Formula  Space group  System  expt.  Method  Theoretical band gap [eV]
β-trigermanium tetranitride  -  P63/m symmetry prior to optimization  -  DFT-PBEsol  1.98
2H-PbI2  P-3m1  +1.5% biaxial strain in the (0001) plane  unstrained PbI2 (hexagonal, P-3m1): band gap = 2.32 eV (298 K)  GW (G₀W₀@PBE)  3.05